{"compound": "Sn3GeO8", "space_group": "#121", "method": "PET-OMat-S (machine-learned potential)", "volume [Å³/atom]": 11.3}
{"compound": "LiAg3", "space_group": "Cmmm", "method": "LDA", "volume [Å³/atom]": 15.5}